Simulation summary

| Formula | Space group | lab value | Functional | Result |
|---|---|---|---|---|
| RbIBrCl | Pnma | - | r2SCAN+rVV10 | ρ$_{calc}$ 4.00 g/cm³; energy relative to competing phases -9 meV atom⁻¹; E$_{coh}$ 2.48 eV per atom |
| CuLuTeSe | P2$_1$/m | - | DFT (r2SCAN) | ρ$_{calc}$ 7.21 g/cm³; E$_{coh}$ 4.41 eV per atom |
| Nb$_3$Ba$_4$KS$_{12}$ | P$\bar{1}$ | - | r2SCAN+rVV10 | ρ$_{calc}$ 3.35 g/cm³; E$_{coh}$ 5.07 eV per atom |
| Zr$_2$MnLi$_2$I$_{12}$ | P$\bar{3}$1m | - | r2SCAN+rVV10 | ρ$_{calc}$ 4.86 g/cm³; energy relative to competing phases 34 meV atom⁻¹; E$_{coh}$ 3.19 eV per atom |
| NiLaGeN | P4/nmm | - | DFT (r2SCAN) | ρ$_{calc}$ 7.36 g/cm³; energy relative to competing phases -79 meV atom⁻¹; E$_{coh}$ 5.29 eV per atom; Fermi-level density of states 0.34 per eV per atom |
| AlBF7Li | R3, no. 146 | - | r2SCAN+rVV10 | ρ$_{calc}$ 2.28 g/cm³; energy relative to competing phases 166 meV atom⁻¹; E$_{coh}$ 5.11 eV per atom |
| TlLiI$_2$ | I4/mcm | - | r2SCAN+rVV10 | ρ$_{calc}$ 5.86 g/cm³; energy relative to competing phases 5 meV atom⁻¹; E$_{coh}$ 2.74 eV per atom |
| Pd$_2$GeSb | P$\bar{6}$m2 | - | DFT (PBEsol) | ρ$_{calc}$ 9.20 g/cm³; Fermi-level density of states 0.31 per eV per atom |
| Pt2GeSiTe2 | P21 | - | DFT (r2SCAN) | ρ$_{calc}$ 10.16 g/cm³; energy relative to competing phases 50 meV atom⁻¹; E$_{coh}$ 4.57 eV per atom |
| Ru$_3$TaTi$_2$ | P$\bar{3}$m1 | - | DFT (PBEsol) | ρ$_{calc}$ 11.00 g/cm³; Fermi-level density of states 0.50 per eV per atom |
| RbHf$_2$P$_3$O$_{12}$ | R$\bar{3}$c | density = 4.62 g/cm³ (single crystal, X-ray density, X-ray diffraction) | DFT (r2SCAN) | ρ$_{calc}$ 4.57 g/cm³; energy relative to competing phases -48 meV atom⁻¹; E$_{coh}$ 6.21 eV per atom |
| Pt$_3$Ac | Pm$\bar{3}$m | - | DFT (r2SCAN) | ρ$_{calc}$ 16.97 g/cm³; energy relative to competing phases 249 meV atom⁻¹; E$_{coh}$ 5.89 eV per atom; Fermi-level density of states 0.57 per eV per atom |
| LiTe | Imm2 | - | r2SCAN+rVV10 | ρ$_{calc}$ 4.34 g/cm³; E$_{coh}$ 2.85 eV per atom; Fermi-level density of states 0.21 per eV per atom |
| Ga4P3SCl | Pmn21 | - | r2SCAN+D4 | ρ$_{calc}$ 3.76 g/cm³; energy relative to competing phases 4 meV atom⁻¹ |
| Zr$_2$Sc$_2$OSe$_6$ | P$\bar{1}$ | - | r2SCAN+rVV10 | ρ$_{calc}$ 4.86 g/cm³; E$_{coh}$ 5.56 eV per atom |
| Al$_2$MgSe$_4$ | R$\bar{3}$m | - | r2SCAN+rVV10 | ρ$_{calc}$ 3.90 g/cm³; energy relative to competing phases 23 meV atom⁻¹; E$_{coh}$ 4.00 eV per atom |